DFT results

5-layer stack of MoS2 in AbA BcB CbC BcB CbC stacking, sites lettered from the bottom, anions in capitals
functional: HSE06 on r²SCAN+rVV10 geometries
remark: not checked against measurements
K-valley conduction band edge Ec relative to the vacuum level on the upper side: -4.266 eV
fraction of the CBM state localized on layer 1 from the bottom: 100 %
fraction of the CBM state localized on layer 2 from the bottom: 0.00 %
fraction of the CBM state localized on layer 3 from the bottom: 0.00 %
fraction of the CBM state localized on layer 4 from the bottom: 0.00 %
fraction of the CBM state localized on layer 5 from the bottom: 0.00 %